Computed values

Within GGA-PBEsol, Fe3Ni2 (Fmmm) (+1% biaxial strain in the (001) plane) (remark: doubtful) is found to have a spin polarisation near the Fermi level of -17.95 %.